DFT results

| Formula | Space group | Case | Functional | Remark | Result |
|---|---|---|---|---|---|
| SiH2(NEt2)2 adsorbed on bare α-Al2O3(0001) | - | coverage 0.73 per nm², intact | ωB97M-V//r2SCAN+rVV10 | not checked against measurements; partly dissociated, with a bond stretched by over 18% | adsorption energy, negative when adsorption is favourable -3.47 eV |
| substitutional Pt impurity at a lattice site 1.8 Å beneath the (100) surface of Cu | - | - | BEEF-vdW on rescaled rev-vdW-DF2 geometries | the same calculation in rev-vdW-DF2 missed its lab check on pure metals | energy to replace one copper atom with platinum using the elemental solids as reservoirs -0.51 eV; E_seg (vs. equivalent site 5.4 Å deep, negative when this site is preferred) 0.08 eV |
| gallium(III) phosphide | - | substitutional arsenic impurity at the phosphorus site, neutral, 1e20 defects/cm³ | HSE06 (partly with r2SCAN force constants) + T-matrix and Boltzmann transport | the same calculation in r2SCAN missed its lab check | relative lowering of the 300 K lattice thermal conductivity 37 %; defect-induced thermal resistivity at 300 K 5.2 m K/kW |
| oxygen vacancy (V_O) close to the interface between amorphous Al2O3 and amorphous InGa3Zn2O8 | - | 2.6 Å into the amorphous InGa3Zn2O8 from interface 1, total charge 0, reaction: the O vacancy + H2 → 2 H on its cations | r2SCAN meta-GGA | one path at one site in one model; not checked against measurements | ΔE_IS vs. neutral site + H2(g) 0.35 eV; E_TS relative to neutral site + H2(g) 1.40 eV; energy of the final state with respect to the neutral site plus free H2 0.24 eV |
| amorphous mixed oxide of indium, gallium and zinc in the atomic proportions 3:2:1 | - | O atom (bonded to 2 Ga and 1 Zn; to 1 In, 2 Ga and 1 Zn without the defect; 2.34 Å from the defect) at an O vacancy (charge 0; the missing O was bonded to 2 In and 2 Ga; nearest metals In at 2.1 Å, In at 2.1 Å, Ga at 2.1 Å, Ga at 2.4 Å and In at 3.5 Å) | HSE06 on r2SCAN geometries | such values missed their lab check; a learned potential made the glass | ¹⁷O quadrupole coupling C_Q (eQV_zz/h) 3.96 MHz |
| H interstitial near the amorphous ZrO2/amorphous SiO2 interface | - | 0.8 Å into the amorphous SiO2 from interface 1, bonded to 1 O at charge +1, bonded to 1 Zr at charge -1 | HSE06 hybrid DFT | one site in one model; a metastable level; the H stays a proton, with its electrons on the stack's own atoms; not converged with the cell's size; its depth differs with its charge; this method missed its lab check; includes rebonding | vertical trap level E_T − E_V(a-ZrO2) for charge 0 → +1 3.09 eV; ionic relaxation energy in charge state +1 after a vertical transition from charge state 0 1.57 eV; mass-weighted atomic displacement on charge capture or emission, ΔQ (+1/0) 18.3 amu^½ Å |
| aqueous InCl2(H2O)-AsH2 + H3PO4 reaction (In–As cleavage, InAs cluster model) | - | 3 further explicit waters, etchant at 1 mol/L, a path on which the metal first binds the new group | PBE0-D3(BJ)/SMD//B3LYP-D4 | this method missed its lab check; the change with temperature is unreliable; the metal has fewer neighbors than in many solids, so may react far more easily than its film; the metal may hold too few waters; ωB97M-V's barriers on metals are below measured ones | log10(k_Eyring/s⁻¹) per bond at 80 °C with 1 mol/L etchant 4.1; log10(k_Eyring/s⁻¹) per bond at 160 °C with 1 mol/L etchant 3.7 |
| In-Zn-O in the amorphous phase (In:Zn at. ratio 1:3) | - | Zn atom (bonded to 4 O at 2.01 to 2.18 Å), defect-free, quenched sample 3 | LAK on r2SCAN geometries | such values missed their lab check; a learned potential made the glass | electric quadrupole interaction constant C_Q(⁶⁷Zn) 50.0 MHz |
| amorphous SiCN:H dielectric whose H atomic fraction is 39% (represented by Si36N22C28H54) | - | reaction Si-N + HBr → Si-Br + H-N of one molecule with one Si-N bond, at one 1.79 Å bond picked for a low product, with the attacked Si bonded to 4 N, and the leaving N to 3 Si at angles of 112° and 127° to the bond | r2SCAN on r2SCAN+rVV10 geometries | not checked against measurements; the glass is a bond-switching model | energy of the unreacted molecule adjacent to the bond vs. the isolated molecule and guest-free glass -0.09 eV |
| palladium | Fm-3m, #225 | vacancy-trapped hydrogen, H next to 3 Pd | r2SCAN meta-GGA | run without spin, though r2SCAN would give the crystal moments | H LVM energy (lowest of 3 modes, fixed host) 111 meV; H vibrational energy ħω (middle of three modes, frozen host lattice) 111 meV; highest H vibrational frequency ħω in the rigid-lattice approximation 120 meV |
| the aqueous cleavage of the Si-N bond of SiF3-NHSiH3 (a cluster model of silicon nitride) by water (helped by acetic acid) | - | 3 further explicit waters, etchant at 1 mol/L, associative path | B3LYP-D4/C-PCM | this method missed its lab check; ωB97M-V's Si-N barriers are far below those from measured etch rates | free energy rise between the two structures that determine the ωB97M-V barrier (25 °C) 17.2 kJ/mol |
| the gas-phase dissociative ionization e⁻ + HfH3(SH) → HfH3 + SH⁺ + 2 e⁻ | - | - | PBE0-D3(BJ)//ωB97X-D3(BJ) | not checked against measurements | 0 K thermochemical limit for the reaction 14.64 eV |
| gas-phase dissociative ionization e⁻ + GaMe2I → GaMeI⁺ + CH3 + 2 e⁻ | - | - | r2SCAN-D4//ωB97X-D3(BJ) | not checked against measurements | 0 K thermochemical limit for the reaction 9.67 eV |
| SrHfO3 perovskite with 1 Mg on Hf sites and 1 oxygen vacancy per 8 f.u. | - | lowest arrangement found, stress-free, space group P1, pseudocubic axes a ≤ b ≤ c, single domain at 0 K and fixed strain | DFT-LDA | the same calculation in r2SCAN+rVV10 missed its lab check | min. principal dielectric constant (static) 21.0; middle principal value of the diagonalised static permittivity tensor 24.6; highest principal value of the static permittivity tensor 27.8 |
| α-quartz SiO2 | P3221 | C on Si's site next to a vacancy of O, charge +2, atom: O with 3 Si at 1.77 to 1.81 Å, 1.8 Å from the defect | PBEsol ΔSCF on r2SCAN geometries | such values missed their lab check; an unsure alignment | binding-energy shift of the O 1s photoemission peak from its position in the defect-free material 3.41 eV |
| m-phase (P21/c) Hf0.5Zr0.5O2(001) capacitor with Mo(110) top and bottom electrodes shorted together | - | 8 cation planes thick, ordered alloy, clamped to the polar phase's lattice, twofold axis a along the polar phase's long axis, bcc Mo strained to fit the film, abrupt single-domain model | HSE06 band edges on the r2SCAN+rVV10 line-up | this method missed its lab check | electron barrier height averaged over both interfaces 1.46 eV; Φ_Bp (mean of top and bottom interfaces) 4.00 eV |
| underdense amorphous InGaZnO4 of density 5.53 g/cm³ | - | O atom (bonded to 2 In and 1 Zn; 3.32 Å from the defect) at an O vacancy holding one H (charge -1; as H on metal; the missing O was bonded to 4 In; nearest metals In at 1.9 Å, In at 2.0 Å, In at 2.5 Å, In at 2.7 Å and Ga at 3.6 Å) | r2SCAN meta-GGA | such values missed their lab check; a learned potential made the glass; metals trap two of the electrons, and in HSE06 such forms are almost never as stable as charge +1; includes a lasting rearrangement of the glass | ¹⁷O quadrupole coupling C_Q (eQV_zz/h) 4.65 MHz; electric field gradient asymmetry parameter 0.07 |
| Ga-Zn-O in the amorphous phase (Ga:Zn at. ratio 5:1) | - | O atom (bonded to 3 Ga at 1.91 to 1.99 Å), defect-free, quenched sample 2 | r2SCAN with semicore states | such values missed their lab check; a learned potential made the glass | ¹⁷O quadrupole coupling C_Q (eQV_zz/h) 4.99 MHz |
| zinc(II) oxide | - | substitutional silver impurity at the zinc site, charge +1, spin 1, about Cs symmetry, nucleus: Ag with 4 O at 2.08 to 2.13 Å, part of the defect and with the most spin | r2SCAN on HSE06 geometries | - | Voronoi spin population of the atom 0.535 electrons |
| aluminum nitride | - | substitutional hydrogen impurity at the nitrogen site, neutral, H relaxed off the site, like an interstitial beside a vacancy, 1e20 defects/cm³ | PBEsol (partly with r2SCAN force constants) + T-matrix and Boltzmann transport | the same calculation in r2SCAN missed its lab check | in-plane (⊥ c) lattice thermal conductivity at 300 K 126 W/mK; lattice thermal conductivity along the c axis at 300 K 125 W/mK |
| graphite cut parallel to the (0001) plane | - | one impact of a neutral 5 eV Ar atom, incident at 60° from the normal, on a line that passes 1.62 Å from C at the top and 0.99 Å from C at the top, slab at 0 K, depths below the host's highest atom, negative above it | r2SCAN molecular dynamics | one trajectory, not a mean | depth z of the projectile 1.3 fs into the simulation -3.44 angstrom; depth z of the projectile 15.6 fs into the simulation -3.09 angstrom; depth z of the projectile 28.6 fs into the simulation -2.78 angstrom; depth z of the projectile 41.6 fs into the simulation -2.51 angstrom; depth z of the projectile 57.2 fs into the simulation -2.30 angstrom; depth z of the projectile 72.8 fs into the simulation -2.26 angstrom |
| Si0.5Ge0.5(100)-(2×1) with the dangling bond of each dimer atom saturated by one H | - | reaction PCl3 → PCl2* + Cl* (opening one of the surface's Si-Ge bonds), 1.22 nm² cell, gas at 10 Pa | transition-state theory on HSE06-D3(BJ)//r2SCAN+rVV10 | r2SCAN+rVV10 missed its lab check on sticking probabilities; a lower path may exist; one random arrangement of the alloy; with estimated vibrations | log10 of the net rate per site in s⁻¹ at 150 °C, for this reaction in the absence of competing ones -11.4; log10 of the net rate per site in s⁻¹ at 250 °C, for this reaction in the absence of competing ones -9.2; log10 of the net rate per site in s⁻¹ at 350 °C, for this reaction in the absence of competing ones -7.8; log10 of the net rate per site in s⁻¹ at 450 °C, for this reaction in the absence of competing ones -6.7 |
| amorphous In-Ga-Zn oxide (In:Ga:Zn = 3:1:1) | - | O atom (bonded to 2 In, 1 Ga and 1 Zn; 3.55 Å from the defect) at an O vacancy (charge +2; the missing O was bonded to 2 In and 2 Zn; nearest metals Zn at 2.2 Å, Zn at 2.7 Å, In at 2.9 Å, Ga at 3.1 Å and Ga at 3.1 Å) | HSE06 on r2SCAN geometries | such values missed their lab check; a learned potential made the glass | ¹⁷O quadrupole coupling C_Q (eQV_zz/h) -2.80 MHz |
| first transition state in the aqueous cleavage of the In-O bond of In(OH)2(H2O)-OSn(OH)3 (a cluster model of an oxide of In, Ga, Zn or Sn, such as IGZO or ITO) by H3PO4 | - | 3 further explicit waters, etchant at 1 mol/L, a path on which the metal first binds the new group; at this point: In-O forms | B3LYP-D4/C-PCM | - | distance between the central In and the leaving O 2.205 angstrom; absolute value of the imaginary frequency 78 1/cm; indium–oxygen separation along the forming bond 3.010 angstrom; angle between the incoming and leaving groups at the reaction center 87 ° |
| the reaction Ti(HBr)(NH)Br2* → Ti(NH)Br2* + HBr* on N/Ti-terminated TiN(100) | - | - | RPBE//rev-vdW-DF2 | freeing the products takes more than this barrier; a reactant or product has no intact minimum; the top lies below the separated reactants or products | forward activation barrier from the adsorbed reactant -0.05 eV |
| a single Ni adatom on W(100) | - | - | DFT (PBEsol) | the same calculation in r2SCAN+rVV10 missed its lab check on metal adatoms | energy change on adsorbing an isolated atom on the surface (negative if bound) -5.903 eV |
| gas-phase dissociative electron attachment e⁻ + ZnEt2 → ZnEt⁻ + C2H5 | - | - | CCSD(T)//ωB97X-D3(BJ) | not checked against measurements | 0 K thermochemical limit for the reaction 2.10 eV |
| amorphous HfO2 surface bearing 6.7 OH groups per nm² | - | reaction O-H* + Hf(NEtMe)4 → O-Hf(NEtMe)3* + HNEtMe (Hf(NEtMe)4 = tetrakis(ethylmethylamido)hafnium) at a full inhibitor layer of acetylacetone (enol) (bound by Hacac + OH* → C5H7O2* + H2O; 3.3 per nm²), 1.19 nm² cell | HSE06-D3(BJ)//r2SCAN+rVV10 | not checked against measurements; a surface atom is drawn up, over an unknown barrier; an unconfirmed saddle; crowded by its periodic images; one patch of a glass that a learned potential made | ΔE‡ (from the adsorbed state) 2.14 eV |
| gaseous NBr3 | - | name: nitrogen tribromide | ωB97X-D3(BJ) | - | Hirshfeld partial charge on nitrogen -0.13 e; Hirshfeld charge on each Br atom 0.04 e |
| dissociative electron capture by gaseous WH2 to give WH + H⁻ | - | - | r2SCAN-D4//ωB97X-D3(BJ) | not checked against measurements | 0 K thermochemical limit for the reaction 2.16 eV |
| CH3N(C)CH2CCH adsorbed on Ni(111) | - | - | r2SCAN+rVV10//rev-vdW-DF2 | the same calculation in rev-vdW-DF2 missed its lab check | formation energy w.r.t. CH4(g) + NH3(g) + H2(g) 5.60 eV |
| step HI* + Br* → HBr* + I* on the (110) facet of Mo | - | - | r2SCAN+rVV10//rev-vdW-DF2 | not checked against measurements | reaction energy E_rxn, non-interacting separate adsorbates 0.12 eV |